Calculated properties

crystal; case; method; remark; E_seg (best site, relative to the matching site in bulk RuAl, negative if bound) [eV]
Ta substituting for Ru at the Σ3 (111)[1-10] symmetric tilt grain boundary in CsCl-type RuAl; boundary loaded with 1.62 solute atoms per nm²; DFT (r2SCAN); not checked against measurements; -0.45